formula & space group & system & functional & remark & result \\
\hline
H_i defect in amorphous In-Ga-Zn oxide, cation ratio In:Ga:Zn = 2:3:1 & - & sample #8, 174 atoms & HSE06 + transition-state theory with r2SCAN prefactors & a learned potential made the glass; the activation energy is too high, to judge by measurements & log10 of the defect's diffusivity in cm²/s (at 100 °C, Fermi level at the conduction band minimum, with trapping at charge -1) -18.5 \\
baddeleyite-type hafnium dioxide & - & Tc substitutional on Hf, charge -2, spin 1/2, about C1 symmetry, nucleus: O with 2 Hf at 1.98 to 2.08 Å and 1 Tc at 2.08 Å, 2.08 Å from the atom with the most spin & hybrid DFT (HSE06) & - & isotropic ¹⁷O hyperfine coupling a 2.42 MHz; axial ¹⁷O hyperfine coupling b (A∥ = a + 2b) -2.80 MHz; quadrupole coupling eQVzz/h of ¹⁷O -1.59 MHz; field-gradient asymmetry η 0.58; net spin on the atom (in its Voronoi cell) 0.024 electrons; net p spin on the atom (in its PAW sphere) 0.005 electrons \\
slab of Ge(110) whose top-layer atoms are each capped with one H & - & etch step (*Ge)(*GeH)2Ge(NH2) + HCl(g) → (*Ge)(*GeH)GeCl(NH2) + *GeH2 (HCl breaking the Ge-Ge chain bond), 1.36 nm² surface cell & transition-state theory on HSE06-D3(BJ)//r2SCAN+rVV10 with a ωB97M-V cluster correction & r2SCAN+rVV10 missed its lab check on barriers; a higher saddle may lie on the way; a proton is already shared or passed in the adsorbed state & log10 of the rate constant of crossing the barrier in s⁻¹ (from the adsorbed state, 25 °C) -20.2; log10 of the rate constant of crossing the barrier in s⁻¹ (from the adsorbed state, 250 °C) -5.9; log10 of the rate constant of crossing the barrier in s⁻¹ (from the adsorbed state, 600 °C) 1.9 \\
an extra Ag atom in amorphous Ru50Zr50 & - & relaxed from the largest voids, mean over sites & DFT (r2SCAN) & this method missed its lab check; a learned potential made the glass; single hops understate the barrier to diffusion & barrier of the easiest single hop 1.10 eV \\
gaseous W(CO)4(OH2) & - & name: aquatetracarbonyltungsten & G0W0@ωB97X-D3(BJ)//ωB97X-D3(BJ) & not checked against measurements & binding energy of occupied level 1 (counted from the highest, with levels of like energy grouped) 7.3 eV; binding energy of occupied level 2 (counted from the highest, with levels of like energy grouped) 7.5 eV; binding energy of occupied level 3 (counted from the highest, with levels of like energy grouped) 7.7 eV; binding energy of occupied level 4 (counted from the highest, with levels of like energy grouped) 13.3 eV; binding energy of occupied level 5 (counted from the highest, with levels of like energy grouped) 13.7 eV; binding energy of occupied level 6 (counted from the highest, with levels of like energy grouped) 14.2 eV \\
the aqueous cleavage of the Si-O bond of Si(OH)3-OAs(OH)2 (a cluster model of arsenic-doped oxide) by two HF & - & 3 further explicit waters, etchant at 1 mol/L, its parts already together, associative path & ωB97M-V/SMD//B3LYP-D4 & this method missed its lab check & electronic energy of the reactant complex relative to the separated reactants -50.9 kJ/mol; electronic energy of the first transition state relative to the separated reactants (Si-F forms) -15.6 kJ/mol; electronic energy of the first intermediate relative to the separated reactants (adduct) -45.9 kJ/mol; electronic energy of the second transition state relative to the separated reactants (2 H transfers) -30.6 kJ/mol; electronic energy of the second intermediate relative to the separated reactants (adduct) -44.6 kJ/mol; electronic energy of the third transition state relative to the separated reactants (Si-O breaks) -39.4 kJ/mol \\
low quartz (silicon(IV) oxide) & - & P–B defect pair (P$_{Si}$–B$_{Si}$), net magnetization 0 μB (q = 0), 1 μB (q = -1), metastable geometry for q = 0 & r2SCAN + one-dimensional multiphonon theory with HSE06 coupling & one charge is never the lowest (negative U); other routes probably dominate; such values missed their lab check badly, and real capture can be far faster & direct multiphonon capture cross-section at 300 K (hole capture at charge -1) 2e-24 cm² \\
ZB GaN containing 37.5% zinc and 12.5% tungsten (cation basis) & - & stress-free, Ga$_{24}$Zn$_{18}$W$_6$N$_{48}$ SQS supercell, one configuration & HSE06 on r2SCAN+rVV10 geometries & not checked against measurements & highest filled level relative to the wurtzite phase's (aligned at the anions) -0.51 eV; lowest empty level relative to the wurtzite phase's (aligned at the anions) 0.57 eV \\
Zn$_2$SnO$_4$ (P$_{4122}$) doped with 1.5×10^21 cm^-3 Ta on Zn sites (6.25% substitution) & - & periodic array of neutral dopants, site beside 6 O, at the undoped r2SCAN lattice, a competing form, site symmetry 2 & DFT (r2SCAN) & not checked against measurements & energy relative to the preferred form with site symmetry 1 0.32 eV; mean nearest-neighbor distance of Ta 2.057 Å; shortest nearest-neighbor distance of Ta 2.012 Å; longest nearest-neighbor distance of Ta 2.141 Å; displacement of Ta from the lattice site 0.01 Å; magnetic moment per dopant 0.93 μB \\
Na/Ta co-doped CaTiO$_3$ perovskite (4 Na replacing Ca and 4 Ta replacing Ti per 8 f.u.) & - & one quasi-random realization, no residual stress & r2SCAN+rVV10 & not checked against measurements; the perovskite cell's tilts and polarity may come from its cation order & energy relative to 0.5 perovskite CaTiO3 + 0.5 perovskite NaTaO3 59.5 meV per formula unit \\
H$_2$O(ads) → OH(ads) + H(ads) on Mo(110) at a CH$_2$CHCHCH$_2$ precoverage of 1.8 nm⁻² & - & surface cell area 1.12 nm² & harmonic transition-state theory on r2SCAN+rVV10//rev-vdW-DF2 & the same calculation in rev-vdW-DF2 missed its lab check on clean surfaces' barriers; the layer has a lower arrangement that the search missed & log10 of the forward rate constant in s⁻¹ (200 °C) 10.2; log10 of the forward rate constant in s⁻¹ (300 °C) 10.5; log10 of the forward rate constant in s⁻¹ (400 °C) 10.8; log10 of the backward rate constant in s⁻¹ (300 °C, per site at unit coverages) -4.4 \\
wurtzite gallium mononitride & - & Li substitutional on Ga, 1×10^20 uncharged defects per cm³, each with 2 unpaired electrons, mean over directions & HSE06 (partly with r2SCAN force constants) + T-matrix and Boltzmann transport & the same calculation in r2SCAN missed its lab check; leaves out scattering by the defect's spin or reorientation; the change in the bonds probably reaches beyond the atoms calculated; from a small supercell, whose images affect the defect strongly; rough, as its distortion may be an artifact of one k-point & reduction of the lattice thermal conductivity at 300 K 62 %; added thermal resistivity at 300 K 6.9 m K/kW \\
gaseous NbF4(NEtMe)⁺ & - & doublet, cation of: (ethylmethylamido)tetrafluoroniobium & ωB97X-D3(BJ) & the ion is at best metastable & zero-point energy 3.239 eV \\
interstitial O near the interface of monoclinic HfO2(001) on amorphous SiO2 & - & 0.1 Å into the amorphous SiO2 from interface 2, bonded to 2 Si at charge 0, bonded to 2 Si at charge -2, Fermi level at the VBM of monoclinic HfO2, against O2 molecules & HISS & one site in one model; includes a wider rearrangement of the stack; the defect moves or rebonds away from this site; its depth differs with its charge; not checked against measurements & formation energy (charge -2) 5.18 eV \\
uncovered (0001) face of ruthenium & - & C atom (bonded to H and 2 C, and to Ru of the surface; one of 5 alike) of intact adsorbed benzaldehyde, at a coverage of 0.99/nm² & RPBE ΔSCF on r2SCAN+rVV10 geometries & not checked against measurements & core-level C 1s binding-energy shift (relative to C bonded to H and 2 C in gaseous benzaldehyde, a mean over 5 such atoms, after adding the adsorbate-free surface's work function) -1.44 eV \\
ZnMgO$_2$ & Pmc2$_1$ & Al substitutional on Mg, atomically ordered alloy, each species in equilibrium with its pure elemental phase & r2SCAN with HSE06 band edges & not checked against measurements & formation energy with Fermi level in mid gap -2.06 eV; most stable charge with Fermi level in mid gap 1 e \\
hydroxylated (001) face of monoclinic-phase ZrO$_2$ bearing 7.5 bridging OH groups per square nanometer & - & Al atom (in AlCl2; bonded to 2 Cl, and to 3 O of the surface) of the adsorbed product of the step O-H* + AlCl3 → O-AlCl2* + HCl, at a coverage of 0.93/nm² & r2SCAN+rVV10 & the product may have lower forms & shortest bond length Al-Cl 2.15 Å; longest bond length Al-Cl 2.31 Å; shortest bond length Al-O (to the surface) 1.80 Å; longest bond length Al-O (to the surface) 1.94 Å; height above the adsorbate-free surface's top heavy atom 0.7 Å \\
4H-carborundum & P6$_3$mc & Si–Mg defect pair (Si$_{C}$–Mg$_{Si}$), 4H polytype, charge -1, spin 1/2, on the quasi-cubic site of C and the quasi-cubic site of Si, about C3v symmetry, nucleus: C with 4 Si at 1.87 to 1.89 Å, 5.8 Å from the atom with the most spin, mean of 6 alike & hybrid DFT (HSE06) & - & principal ¹³C hyperfine value (smallest in size) 1.38 MHz; principal ¹³C hyperfine value (middle in size) 1.44 MHz; principal ¹³C hyperfine value (largest in size) 2.39 MHz; core-polarization part of the isotropic ¹³C hyperfine coupling -0.15 MHz \\
wurtzite AlN & P63mc & Ge on Al's site next to O on N's site, charge -1, spin 1/2, about C1 symmetry, nucleus: O with 3 Al at 1.77 to 1.84 Å, part of the defect, 2.59 Å from the atom with the most spin & DD-PBE0 on HSE06 geometries & this charge is never the stable one & isotropic ¹⁷O hyperfine coupling a 3.49 MHz; axial ¹⁷O hyperfine coupling b (A∥ = a + 2b) -3.66 MHz; quadrupole coupling eQVzz/h of ¹⁷O 4.01 MHz; net spin on the atom (in its Voronoi cell) 0.024 electrons \\
NH2 adsorbed on bare monoclinic WO3(001) & - & coverage 0.92 per nm², intact & r2SCAN+rVV10 & - & net Bader charge on the adsorbate 0.08 e; vacuum level shift on adsorption -0.61 eV; magnitude of the adsorbate's Hirshfeld spin moment 0.92 μB \\
elementary step CHCHC* → CCHC* + H* on the Si-terminated (210) surface of HfSi (cell with b < c < a) & - & - & rev-vdW-DF2 & - & C-H distance in the transition state (breaking bond) 1.62 Å; magnitude of the transition state's imaginary frequency (rigid slab) 1032 cm-1; net Bader charge on the adsorbate in the transition state -2.73 e; zero-point correction to the forward barrier -0.16 eV \\
RhF$_6$* + B* → RhF$_5$* + BF* on Rh(111) (23.8 B/nm² precoverage) & - & surface cell area 1.01 nm² & rev-vdW-DF2 & this method missed its lab check on clean surfaces' barriers; the surface itself rearranges; the layer rearranges into a lower form than its reference; an adsorbed state may be short-lived; the layer has a lower arrangement that the search missed; the barrier may be too high, as the path starts above the reactants' lowest state; only an estimate, as no saddle converged; further bonds break past the saddle & activation barrier from the separately adsorbed reactants 1.89 eV \\
the aqueous cleavage of the Nb-O bond of NbO(OH)2-ONbO(OH)2 (a cluster model of Nb2O5) by HF2⁻ & - & 3 further explicit waters, etchant at 1 mol/L, a path on which the metal first binds the new group & ωB97M-V/SMD//B3LYP-D4 & this method missed its lab check; the change with temperature is unreliable; rough, as its top isn't a saddle; the metal has fewer neighbors than in many solids, so may react far more easily than its film; the metal may hold too few waters; ωB97M-V's barriers on metals are below measured ones; forms with a further bridge, which can be much lower, were left out & log10 of the Eyring rate per bond in s⁻¹ (80 °C, 1 mol/L of etchant) 5.3 \\
indium monophosphide & F-43m & substitutional Fe solute on the In site at a coherent (111) twin boundary, rotation-type twin, total supercell charge 0 & HSE06 on r2SCAN geometries (VASP) & not checked against measurements & segregation energy (on the site nearest the fault plane, negative if bound) -0.006 eV \\